Calculations on Cd₄SO₃ (P4̄3m) with GGA-PBEsol yield an energy of mixing from CdO and CdS in the F-43m structure of 40.99 meV/atom.